{"formula": "ScInSe2", "sg": "R3m", "case": "In on Se's site, site 3a at 0 0 0.6, in the growth that favours it most", "xc": "r2SCAN+rVV10 with HSE06 band edges", "remark": "further charges may be stable", "ΔHf (EF = E_VBM + Eg/2) [eV]": 1.82}
{"formula": "antifluorite disodium selenide", "sg": "Fm-3m", "case": "Na-site vacancy (VNa), in the growth that favours it most", "xc": "r2SCAN+rVV10 with HSE06 band edges", "remark": "further charges may be stable", "ΔHf (EF = E_VBM + Eg/2) [eV]": 0.64}
{"formula": "AlScLa2O6", "sg": "P21/c", "case": "Si replacing Al (SiAl), in the growth that favours it most", "xc": "r2SCAN with HSE06 band edges", "remark": "further charges may be stable", "ΔHf (EF = E_VBM + Eg/2) [eV]": -0.28}
{"formula": "MgCu2SiS4", "sg": "I-42m", "case": "N replacing S (NS), in the growth that favours it most", "xc": "r2SCAN with HSE06 band edges", "remark": "further charges may be stable", "ΔHf (EF = E_VBM + Eg/2) [eV]": 1.80}
{"formula": "SnSrS3", "sg": "Pnma", "case": "Sn antisite on the Sr site (SnSr), in the growth that favours it most", "xc": "r2SCAN with HSE06 band edges", "remark": "further charges may be stable", "ΔHf (EF = E_VBM + Eg/2) [eV]": 0.27}
{"formula": "cubic magnesium dioxide", "case": "Mg-site vacancy (VMg), in equilibrium with the phases into which the crystal would decompose", "xc": "r2SCAN with HSE06 band edges", "remark": "further charges may be stable", "ΔHf (EF = E_VBM + Eg/2) [eV]": 0.94}
{"formula": "rutile TiO2", "sg": "P42/mnm", "case": "Ag on Ti's site, in the growth that favours it most", "xc": "r2SCAN with HSE06 band edges", "ΔHf (EF = E_VBM + Eg/2) [eV]": 2.70}
{"formula": "ZnCs3H5", "sg": "I4/mcm", "case": "Mg replacing Zn (MgZn), in equilibrium with the phases into which the crystal would decompose", "xc": "r2SCAN with HSE06 band edges", "ΔHf (EF = E_VBM + Eg/2) [eV]": 0.03}
{"formula": "Cd2Cu2Ba2S5", "sg": "C2/m", "case": "Cd-site vacancy (VCd), in the growth that favours it most", "xc": "r2SCAN with HSE06 band edges", "ΔHf (EF = E_VBM + Eg/2) [eV]": 0.63}
{"formula": "brannerite-type zinc metavanadate", "sg": "C2/m", "case": "O-site vacancy (v_O), site 4i at 0.31 0 0.43, in the growth that favours it most", "xc": "r2SCAN with HSE06 band edges", "remark": "further charges may be stable", "ΔHf (EF = E_VBM + Eg/2) [eV]": 0.22}
{"formula": "SiC", "sg": "P63mc", "case": "P on C's site, site 2a at 0 0 0.3, in the growth that favours it most", "xc": "r2SCAN with HSE06 band edges", "remark": "further charges may be stable", "ΔHf (EF = E_VBM + Eg/2) [eV]": 1.37}
{"formula": "CaP2O6", "sg": "Cc", "case": "Y on Ca's site, site 4a at 0.24 0.31 0.52, in the growth that favours it most", "xc": "r2SCAN with HSE06 band edges", "remark": "further charges may be stable", "ΔHf (EF = E_VBM + Eg/2) [eV]": 0.79}